DFT results

oxygen vacancy close to the interface between amorphous SiO2 and (010) β-Ga2O3, 3.1 Å into the amorphous SiO2 from interface 1, at a site bonded to 2 Si, Fermi level at the VBM of β-Ga2O3, against O2 molecules | hybrid DFT (HSE06) (remark: one site in one model; not checked against measurements) | defect formation energy in charge state 0 5.05 eV
amorphous In-Ga-O with In:Ga = 1:2, O atom (neighbours Ga at 1.83 Å (which has 4 O), Ga at 1.93 Å (5 O), In at 2.11 Å (5 O)), defect-free quenched configuration #7, spectral broadening 1 eV, measured ZnO peak used as the energy calibration standard | r2SCAN with half a core hole (remark: not checked against measurements; a learned potential made the glass) | O K-edge XAS peak cross-section (1st of 4 peaks) 1.07 Mb | σ_peak (O K-edge, 2nd of 4 peaks) 0.87 Mb | σ_abs at the 3rd of 4 O K-edge peaks 1.00 Mb | maximum cross-section of the 4th of 4 peaks in the O K-edge absorption spectrum 0.56 Mb